{"compound": "graded SiO2/Si(110) interface containing interstitial fluorine", "system": "1.59×10¹⁴ per cm²", "method": "HSE06", "remark": "another sort of site lies lower; a nearly equal site gives another shift; energies inside the insulator are largely the cost of charging the slab; an idealized interface; this method failed its lab check", "relative energy of an interstitial in bulk silicon (main interface site as zero) [eV]": 1.69, "ΔE_site (O-substitutional, at interface, main interface site = 0) [eV]": -0.49, "energy of an interstitial at the interface relative to the main interface site [eV]": 0.00}
{"compound": "In impurity on a mixed (Ge,Si) site at the interface between Ti5Si3(0001) and Si0.5Ge0.5(111)", "system": "1.88×10¹⁴ per cm²", "method": "HSE06", "remark": "another sort of site lies lower; the contact is strongly strained; an idealized interface; the same calculation in r2SCAN failed its lab check", "ΔE (substituting for Si in bulk Si0.5Ge0.5, relative to the main interface site) [eV]": 1.55, "E_rel (replacing Ge, Si0.5Ge0.5 atomic layer 3, ref. main interface site) [eV]": 0.80, "ΔE (substituting for Si in Si0.5Ge0.5 atomic layer 2, relative to the main interface site) [eV]": 0.00, "ΔE (substituting for Si in bulk Ti5Si3, relative to the main interface site) [eV]": 1.82}
{"compound": "NiSi(212)/Si(001) contact with In dopant atoms on interfacial Si sites", "system": "1.69×10¹⁴ per cm²", "method": "HSE06", "remark": "the contact is strongly strained; an idealized interface; the same calculation in r2SCAN failed its lab check", "total energy with the impurity replacing Si in the interior of Si minus that with it at the main interface site [eV]": 1.46, "relative energy (Si site in the 3rd Si atomic layer vs. main interface site) [eV]": 0.82, "energy on the substitutional site in the first atomic layer of Si relative to the main interface site [eV]": 0.00, "E_rel (replacing Si, NiSi atomic layer 3, ref. main interface site) [eV]": 0.04, "ΔE (substituting for Si in bulk NiSi, relative to the main interface site) [eV]": 0.81}
{"compound": "NiSi(212)/Si(001) contact with Al dopant atoms on interfacial Si sites", "system": "1.69×10¹⁴ per cm²", "method": "HSE06", "remark": "a nearly equal site gives another shift; the contact is strongly strained; an idealized interface; the same calculation in r2SCAN failed its lab check", "total energy with the impurity replacing Si in the interior of Si minus that with it at the main interface site [eV]": 1.71, "relative energy (Si site in the 3rd Si atomic layer vs. main interface site) [eV]": 1.04, "ΔE (substituting for Si in NiSi atomic layer 2, relative to the main interface site) [eV]": 0.00, "E_rel (replacing Si, NiSi atomic layer 3, ref. main interface site) [eV]": 0.01, "ΔE (substituting for Si in bulk NiSi, relative to the main interface site) [eV]": 0.20}
{"compound": "Al substituting for Si at the SiO2/4H-SiC(0001) interface", "system": "1.74×10¹⁴ per cm²", "method": "HSE06", "remark": "energies inside the insulator are largely the cost of charging the slab; an idealized interface; this method failed its lab check", "ΔE(X_Si, 4H-SiC bulk) vs. main interface site [eV]": 0.49, "relative energy of the substitutional impurity on the Si site in the 1st atomic layer of 4H-SiC (main interface site = 0) [eV]": 0.00}
{"compound": "Te substituting for Ge or Si at the Si/Si0.75Ge0.25(001) interface", "system": "1.66×10¹⁴ per cm²", "method": "r²SCAN", "remark": "the alloy is an ordered stand-in", "total energy with the impurity replacing Si in the first atomic layer of Si0.75Ge0.25 minus that with it at the main interface site [eV]": 0.05, "energy on the substitutional site in the first atomic layer of Si relative to the main interface site [eV]": 0.04, "ΔE (substituting for Si in Si atomic layer 2, relative to the main interface site) [eV]": 0.00, "total energy with the impurity replacing Si in the interior of Si minus that with it at the main interface site [eV]": 0.01}
{"compound": "Y in place of Ti at the interface of Ti(0001) on 4H-SiC(0001)", "system": "3.05×10¹⁴ per cm²", "method": "HSE06", "remark": "the contact is strongly strained; an idealized interface; the same calculation in r2SCAN failed its lab check on Si and Ge", "energy on the substitutional site in the first atomic layer of Ti relative to the main interface site [eV]": 0.02, "ΔE (substituting for Ti in Ti atomic layer 2, relative to the main interface site) [eV]": 0.00, "total energy with the impurity replacing Ti in the interior of Ti minus that with it at the main interface site [eV]": -0.14}
{"compound": "NiSi(010)/Si(001) contact with P dopant atoms on interfacial Si sites", "system": "1.69×10¹⁴ per cm²", "method": "r²SCAN", "remark": "an idealized interface; this method failed its lab check", "total energy with the impurity replacing Si in the interior of Si minus that with it at the main interface site [eV]": 0.74, "energy change on moving the dopant from the main interface site to the Si lattice site in the seventh atomic layer on the Si side [eV]": 0.64, "relative energy (Si site in the 3rd Si atomic layer vs. main interface site) [eV]": 0.29, "ΔE (substituting for Si in Si atomic layer 2, relative to the main interface site) [eV]": 0.18, "energy on the substitutional site in the first atomic layer of Si relative to the main interface site [eV]": 0.19, "total energy with the impurity replacing Si in the first atomic layer of NiSi minus that with it at the main interface site [eV]": 0.00}
{"compound": "H as an interstitial at the interface of C49-TiSi2(010) on Si(001)", "system": "1.69×10¹⁴ per cm²", "method": "HSE06", "remark": "another sort of site lies lower; the contact is strongly strained; an idealized interface; the same calculation in r2SCAN failed its lab check", "relative energy of an interstitial in bulk silicon (main interface site as zero) [eV]": 1.64, "energy of an interstitial at the interface relative to the main interface site [eV]": -0.03, "relative energy of the interstitial in the interior of C49-TiSi2, with the main interface site as zero [eV]": 0.94}
{"compound": "Al(001)/GaAs(001) interface with As termination and C on the As site", "system": "1.56×10¹⁴ per cm²", "method": "r²SCAN", "remark": "an idealized interface; this method failed its lab check on Si and Ge", "ΔE (substituting for As in bulk GaAs, relative to the main interface site) [eV]": 0.75, "energy at the As site in the seventh atomic layer of GaAs relative to the main interface site [eV]": 0.65, "E_rel (replacing As, GaAs atomic layer 3, ref. main interface site) [eV]": 0.35, "total energy with the impurity replacing As in the first atomic layer of GaAs minus that with it at the main interface site [eV]": 0.00}
{"compound": "S incorporated on As or P sites at the In0.5Ga0.5P/GaAs(001) heterojunction interface", "system": "1.56×10¹⁴ per cm²", "method": "HSE06", "ΔE (substituting for As in bulk GaAs, relative to the main interface site) [eV]": 0.18, "total energy with the impurity replacing As in the first atomic layer of GaAs minus that with it at the main interface site [eV]": 0.08, "ΔE (substituting for P in In0.5Ga0.5P atomic layer 2, relative to the main interface site) [eV]": 0.00, "ΔE (substituting for P in bulk In0.5Ga0.5P, relative to the main interface site) [eV]": -0.01}
{"compound": "Bi replacing N at the interface between Al0.25Ga0.75N and the GaN(0001) substrate", "system": "2.85×10¹⁴ per cm²", "method": "r²SCAN", "ΔE (substituting for N in bulk GaN, relative to the main interface site) [eV]": 0.02, "substitutional impurity energy on the nitrogen site in the sixth atomic plane of GaN, referenced to the principal interface site [eV]": 0.02, "ΔE vs. main interface site (N site, GaN atomic layer 4) [eV]": 0.00, "ΔE (substituting for N in GaN atomic layer 2, relative to the main interface site) [eV]": 0.02, "total energy with the impurity replacing N in the first atomic layer of Al0.25Ga0.75N minus that with it at the main interface site [eV]": 0.17, "ΔE (substituting for N in bulk Al0.25Ga0.75N, relative to the main interface site) [eV]": 0.45}
{"compound": "interstitial hydrogen segregated at the NiGe(010)/Ge(001) interface", "system": "1.55×10¹⁴ per cm²", "method": "HSE06", "remark": "another sort of site lies lower; an idealized interface; the same calculation in r2SCAN failed its lab check", "relative energy of an interstitial in bulk germanium (main interface site as zero) [eV]": 1.39, "total energy with the impurity replacing Ge in the first atomic layer of NiGe minus that with it at the main interface site [eV]": -0.29, "energy of an interstitial at the interface relative to the main interface site [eV]": 0.00, "E_rel of an interstitial in the NiGe interior vs. the main interface site [eV]": 0.46}
{"compound": "substitutional Pb on Ge or Si sites at the Ge/Si(001) interface", "system": "1.69×10¹⁴ per cm²", "method": "r²SCAN", "total energy with the impurity replacing Ge in the interior of Ge minus that with it at the main interface site [eV]": 0.01}
{"compound": "Sn impurity on the Ga site at the Au(001)/GaAs(001) interface", "system": "1.56×10¹⁴ per cm²", "method": "r²SCAN", "remark": "a lone dopant may differ; an idealized interface; this method failed its lab check on Si and Ge", "ΔE (substituting for Ga in bulk GaAs, relative to the main interface site) [eV]": 1.29, "energy at the Ga site in the seventh atomic layer of GaAs relative to the main interface site [eV]": 1.05, "E_rel (replacing Ga, GaAs atomic layer 3, ref. main interface site) [eV]": 0.53, "total energy with the impurity replacing Ga in the first atomic layer of GaAs minus that with it at the main interface site [eV]": 0.00}
{"compound": "S replacing P at the interface between In0.5Al0.5P and the In0.5Ga0.5P(001) substrate", "system": "1.55×10¹⁴ per cm²", "method": "HSE06", "ΔE (substituting for P in bulk In0.5Ga0.5P, relative to the main interface site) [eV]": 0.01, "total energy with the impurity replacing P in the first atomic layer of In0.5Ga0.5P minus that with it at the main interface site [eV]": 0.02, "ΔE (substituting for P in In0.5Al0.5P atomic layer 2, relative to the main interface site) [eV]": 0.00, "ΔE (substituting for P in bulk In0.5Al0.5P, relative to the main interface site) [eV]": 0.00}
{"compound": "Mo in place of Ti at the interface of TiSi(101) on Si(001)", "system": "1.69×10¹⁴ per cm²", "method": "HSE06", "remark": "an idealized interface; the same calculation in r2SCAN failed its lab check", "ΔE (substituting for Ti in TiSi atomic layer 2, relative to the main interface site) [eV]": 0.00, "ΔE (substituting for Ti in bulk TiSi, relative to the main interface site) [eV]": 0.17}
{"compound": "Si0.5Ge0.5/Si(110) heterojunction with F incorporated interstitially at the interface", "system": "1.19×10¹⁴ per cm²", "method": "HSE06", "remark": "the alloy is an ordered stand-in", "relative energy of an interstitial in bulk silicon (main interface site as zero) [eV]": 0.06, "energy of an interstitial at the interface relative to the main interface site [eV]": 0.00, "E_rel of an interstitial in the Si0.5Ge0.5 interior vs. the main interface site [eV]": -0.01}
{"compound": "Ga substituting for Ge or Si at the interface between Si0.5Ge0.5 and the Ge(001) substrate", "system": "1.55×10¹⁴ per cm²", "method": "r²SCAN", "remark": "the alloy is an ordered stand-in", "total energy with the impurity replacing Ge in the interior of Ge minus that with it at the main interface site [eV]": -0.03, "energy at the substitutional site in the sixth Ge atomic layer relative to the main interface site [eV]": -0.02, "relative energy (Ge site in the 3rd Ge atomic layer vs. main interface site) [eV]": 0.00, "ΔE (substituting for Ge in Ge atomic layer 2, relative to the main interface site) [eV]": 0.01, "energy on the substitutional site in the first atomic layer of Ge relative to the main interface site [eV]": 0.06, "total energy with the impurity replacing Ge in the first atomic layer of Si0.5Ge0.5 minus that with it at the main interface site [eV]": 0.08}
{"compound": "C in place of Ge or Si at the interface of SiO2 on Si0.5Ge0.5(001)", "system": "1.62×10¹⁴ per cm²", "method": "HSE06", "remark": "energies inside the oxide are probably several eV too high; an idealized interface; this method failed its lab check", "ΔE (substituting for Si in bulk Si0.5Ge0.5, relative to the main interface site) [eV]": 0.96, "ΔE (substituting for Ge in Si0.5Ge0.5 atomic layer 2, relative to the main interface site) [eV]": 0.00, "ΔE (substituting for Si in bulk SiO2, relative to the main interface site) [eV]": 5.05}
{"compound": "interstitial H at the TiC(111)/4H-SiC(000-1) interface", "system": "3.05×10¹⁴ per cm²", "method": "HSE06", "remark": "a lone dopant may differ; an idealized interface; the same calculation in r2SCAN failed its lab check on Si and Ge", "ΔE of the interstitial in bulk 4H-SiC, referenced to the main interface site [eV]": 1.96, "energy of an interstitial at the interface relative to the main interface site [eV]": 0.00, "E_rel of an interstitial in the TiC interior vs. the main interface site [eV]": -0.19}
{"compound": "TiC(111)/4H-SiC(000-1) interface with N substituted for C", "system": "3.05×10¹⁴ per cm²", "method": "HSE06", "remark": "a lone dopant may differ; an idealized interface; the same calculation in r2SCAN failed its lab check on Si and Ge", "ΔE(X_C, 4H-SiC bulk) vs. main interface site [eV]": 1.83, "E(C site, 3rd atomic layer of 4H-SiC) − E(main interface site) [eV]": 1.59, "ΔE (substituting for C in TiC atomic layer 2, relative to the main interface site) [eV]": 0.00, "ΔE (substituting for C in bulk TiC, relative to the main interface site) [eV]": -0.70}
{"compound": "substitutional B on Ge or Si sites at the Ge/Si(001) interface", "system": "1.69×10¹⁴ per cm²", "method": "r²SCAN", "total energy with the impurity replacing Si in the interior of Si minus that with it at the main interface site [eV]": 0.35, "energy at the substitutional site in the sixth Si atomic layer relative to the main interface site [eV]": 0.30, "relative energy (Si site in the 3rd Si atomic layer vs. main interface site) [eV]": 0.18, "ΔE (substituting for Si in Si atomic layer 2, relative to the main interface site) [eV]": 0.10, "energy on the substitutional site in the first atomic layer of Si relative to the main interface site [eV]": 0.11, "energy on the substitutional site in the first atomic layer of Ge relative to the main interface site [eV]": 0.00}
{"compound": "Li as an interstitial at the interface of SiO2 on Si(001), abrupt model", "system": "1.69×10¹⁴ per cm²", "method": "HSE06", "remark": "energies inside the insulator are largely the cost of charging the slab; a lone dopant may differ; an idealized interface; this method failed its lab check", "relative energy of an interstitial in bulk silicon (main interface site as zero) [eV]": 0.88, "energy of an interstitial at the interface relative to the main interface site [eV]": -0.01}